{"formula": "a free-standing (-101) film of 8 cation layers cut from monoclinic (P21/c) Hf0.5Zr0.5O2", "case": "Hf and Zr in alternate planes, with 1 NH3 taken up on each face per 35 Å² cell", "xc": "one-shot HSE06 on r²SCAN+rVV10 orbitals and geometries", "remark": "this method missed its lab check; sensitive to the arrangement of H; the k-mesh can miss a band edge", "E_vac − E_VBM(bulk) averaged over both surfaces [eV]": 5.22}
{"formula": "free-standing (111) slab of polar orthorhombic (Pca21) HfO2 with 5 cation layers", "case": "P ∥ c, F⁻(ads) on the P+ face and substitutional F_O on the P− face, 1 of each per 45 Å² cell", "xc": "r²SCAN+rVV10", "remark": "the same calculation in HSE06 missed its lab check; the k-mesh can miss a band edge", "ionization energy from the bulk VBM at the positive polar surface [eV]": 7.94, "bulk-referenced ionization potential of the negatively polarized surface [eV]": 7.28}
{"formula": "freestanding ZrO2 membrane with (011) faces and 7 cation layers, derived from the antipolar orthorhombic Pbca polymorph", "case": "indexing cell: 10.1 × 5.3 × 5.1 Å, adsorbates: none", "xc": "r²SCAN+rVV10", "remark": "not checked against measurements; the k-mesh can miss a band edge", "E_vac − E_VBM averaged over both surfaces [eV]": 6.67, "electron affinity χ (two-surface average) [eV]": 2.50, "calculated Eg (counting any surface states) [eV]": 4.17}